Calculations on a defect pair of a Ga-site vacancy and S substituting for As in zinc-blende gallium arsenide (F-43m) (net charge 0, S = 1 spin state, roughly Cs-symmetric) with DD-PBE0 on HSE06 geometries (remark: the ground state is unsure) yield a total spin population on the As atoms of 1.66 electrons, a total spin population on the Ga atoms of 0.32 electrons and a total spin population on the S atoms of 0.01 electrons.